Simulation summary

beta-gallium selenide in No. 194, ultrathin sheet, 1L nanosheet by rev-vdW-DF2 -> electron affinity χ 4.09 eV; vs observed: GaSe (phase not stated): electron affinity = 3.35 eV